Computed values

Crystal; Space group; Theory; DOS at the Fermi level [per eV per atom]
Ag6MgSb; P4/mmm; r2SCAN; 0.32